Simulation summary

[HSE06] wurtzite GaN, zinc–zinc defect pair (ZnGa–ZnGa), charge -1, spin 1/2, about Cs symmetry, nucleus: Ga with 4 N at 1.92 to 1.95 Å, 1.92 Å from the atom with the most spin (remark: the isotropic part lacks core polarization): A_iso(⁶⁹Ga) = -86.2 MHz, Ga-69 dipolar hyperfine constant A_dip (A∥ = A_iso + 2A_dip) = -1.55 MHz
[PBEsol on HSE06 geometries] beta-Ga2O3 (C2/m, monoclinic), gallium–calcium defect pair (Ga_i–Ca_Ga), charge +1, spin 1/2, on the Ga site with 6 O at a mean 2.00 Å, about C1 symmetry, nucleus: Ga with 4 O at 1.86 to 1.93 Å and 1 Ga at 2.47 Å, part of the defect, 2.47 Å from the atom with the most spin (remark: this charge is never the stable one; the isotropic part lacks core polarization): A_iso(⁶⁹Ga) = 932 MHz, Ga-69 dipolar hyperfine constant A_dip (A∥ = A_iso + 2A_dip) = 34.7 MHz